{"compound": "diffusion of the Al self-interstitial along the coincidence interface of Al3Sc(111) with Ti-terminated TiN(111)", "system": "matched at 1:4 surface cells, rotated by 0°, TiN strained by -3.4% and -3.4%", "method": "DFT-PBEsol", "remark": "the same calculation in r2SCAN missed its lab check; an idealized interface", "defect segregation energy with respect to bulk Al3Sc (negative = bound) [eV]": -0.62}
{"compound": "diffusion of the interstitial O along the Σ5 (310)[001] symmetric tilt grain boundary in L12 Al3Sc", "method": "RPBE", "remark": "not checked against measurements", "defect segregation energy with respect to bulk Al3Sc (negative = bound) [eV]": -0.81}
{"compound": "diffusion of the Sc self-interstitial along the coincidence interface of Al3Sc(111) with two sheets of graphene", "system": "matched at 3:16 surface cells, rotated by 30°, graphene strained by 1.8% and 1.8%", "method": "r2SCAN+rVV10", "remark": "the same calculation in r2SCAN missed its lab check; an idealized interface; the defect's lowest form includes an antisite, and might come apart", "defect segregation energy with respect to bulk Al3Sc (negative = bound) [eV]": -4.15}